Simulation summary

SevenNet-l3i5 (machine-learned potential) predicts that hexagonal HfNbN2 (space group P-6m2, no. 187) has a K_0 of 249 GPa.